Simulation summary

the reaction Al(C2H5)(Cp)* → Al(Cp)* + C2H5* on Al/Co-terminated CoAl(110); harmonic transition-state theory on rev-vdW-DF2 (remark: this method missed its lab check on barriers; an adsorbate's ring lies on the surface, and has nearly left its metal); log10 of the forward rate constant in s⁻¹ (200 °C) 1.1; log10 of the forward rate constant in s⁻¹ (300 °C) 2.9; log10 of the forward rate constant in s⁻¹ (400 °C) 4.2
amorphous oxide with a metal composition of In:Ga:Zn = 1:4:1, O atom (bonded to 1 In and 2 Ga at 1.85 to 2.13 Å), defect-free, quenched sample 3; r2SCAN with semicore states (remark: such values missed their lab check; a learned potential made the glass); quadrupole coupling C_Q of ¹⁷O 4.97 MHz